Calculated properties

r2SCAN meta-GGA predicts that bcc molybdenum (under uniaxial strain of -1.5% in the [001] direction) has a resistivity ρ at 300 K of 5.3 micro-ohm cm. As measured, unstrained Mo (bcc, Im-3m) has a resistivity of 5 μΩ cm (298 K).